According to PBE, a (110)-oriented surface of YScAs₂ (P4/mmm, #123) (8.4 Å slab) (remark: doubtful: it includes the strain energy of another functional's geometry) has a surface formation energy of 0.61 J/m².
According to PET-MAD-S 1.6 (machine-learned potential), Zn₄SeS₃ (P4̄3m, #215) has a highest Γ-point phonon frequency of the simulation cell of 306.2 cm^-1 and a ZnS–ZnSe mixing energy (F4̄3m endmembers as reference) of 8.506 meV per atom.
At the PBE level, the (10-10) surface of TiMoN2 (P-3m1) (7.3 Å film) shows a near-Fermi-level density of states (DOS, window half-width ≈ 0.2 eV) of 0.567 states/eV per atom.
According to optB88-vdW, AlGa3As4 (Cm) (remark: doubtful: it includes the strain energy of another functional's geometry) has a GaAs–AlAs mixing energy (P63mc endmembers as reference) of 2.253 meV per atom.